Simulation summary

According to r2SCAN meta-GGA, Pd$_4$CuSn(010) in C2/m (film 8.6 angstroms in thickness) has a mean distance to the nearest neighbour of 2.692 Å, a distance between the film's outermost nuclei of 7.019 Å and a shortest distance between two atoms of 2.680 Å. According to r2SCAN meta-GGA, LaAgPb(11$\bar{2}$0) in P6$_3$mc (film 9.7 angstroms in thickness) has a mean distance to the nearest neighbour of 2.943 Å, a distance between the film's outermost nuclei of 7.696 Å and a shortest distance between two atoms of 2.865 Å. According to r2SCAN meta-GGA, Ta$_3$Pt$_4$(110) in I4/mmm (film 4.7 angstroms in thickness) has a mean distance to the nearest neighbour of 2.567 Å, a distance between the film's outermost nuclei of 2.445 Å and a shortest distance between two atoms of 2.553 Å. At the r2SCAN meta-GGA level, Ti$_2$IrO$_5$(100) in C2/m (film 9.6 angstroms in thickness) shows a mean distance to the nearest neighbour of 1.882 Å, a distance between the film's outermost nuclei of 8.334 Å and a shortest distance between two atoms of 1.721 Å. According to DFT (PBEsol), the (100) surface of Fe3PtNi2 in Cmmm (7.2 Å film) has a mean distance to the nearest neighbour of 2.446 Å, a distance between the film's outermost nuclei of 5.441 Å and a shortest distance between two atoms of 2.396 Å. According to DFT (PBEsol), a film with its surfaces parallel to the (101) planes of Sr$_3$Ca$_4$ (~9 Å slab cut parallel to {710} of the cubic parent structure, with La occupying the outermost Ca sites) has a mean distance to the nearest neighbour of 3.741 Å, a height between the outermost atoms of 7.387 Å and a distance from a replaced site to the nearest atom of the rest of the film of 3.567 Å. According to r2SCAN meta-GGA, Fe$_4$Pd$_3$Ni(010) in C2/m (film 6.8 angstroms in thickness) has a mean distance to the nearest neighbour of 2.474 Å, a distance between the film's outermost nuclei of 5.500 Å and a shortest distance between two atoms of 2.358 Å. According to HSE06 hybrid DFT, the (11-20) surface of LaYCu2O4 in P-3m1 (5.5 Å film) has a mean distance to the nearest neighbour of 1.912 Å, a distance between the film's outermost nuclei of 3.683 Å and a shortest distance between two atoms of 1.796 Å. According to r2SCAN meta-GGA, the (11-20) surface of YSc2N in R-3m (9.7 Å film) has a mean distance to the nearest neighbour of 2.433 Å, a distance between the film's outermost nuclei of 8.746 Å and a shortest distance between two atoms of 2.029 Å. At the r2SCAN meta-GGA level, Ba$_2$Pt$_6$AlP(11$\bar{2}$0) in R$\bar{3}$m (film 13.1 angstroms in thickness) shows a mean distance to the nearest neighbour of 2.560 Å, a distance between the film's outermost nuclei of 12.24 Å and a shortest distance between two atoms of 2.322 Å. According to HSE06 hybrid DFT, the (010) surface of MgCdSe2 in Cm (6.4 Å film) has a mean distance to the nearest neighbour of 2.551 Å, a distance between the film's outermost nuclei of 4.614 Å and a shortest distance between two atoms of 2.499 Å. At the HSE06 hybrid DFT level, Hg$_2$Zn$_2$STe$_3$(010) in Cm (film 6.5 angstroms in thickness) shows a mean distance to the nearest neighbour of 2.524 Å, a distance between the film's outermost nuclei of 4.987 Å and a shortest distance between two atoms of 2.269 Å.